Within r2SCAN, CoPt4Be (space group P4/mmm) is found to have a calculated E_g of 0.00 eV.

Within r2SCAN, Sc12RhIn3 (space group P4/mmm) is found to have a 5p orbital population per In atom (occupied states) of 2.9 and an occupied In 5p band center relative to the Fermi level of -1.89 eV.

Within r2SCAN+U, Fe2(HPO3)F2 (space group Pnma) is found to have a formation energy from the elements of -2.04 eV/atom.

CaAu2F12 (space group C2) was studied in HSE06, where its calculated minimum vertical gap between the valence and conduction bands equals 4.15 eV, its calculated E_gap with SO coupling equals 4.15 eV and its calculated direct band gap with SOC equals 4.16 eV.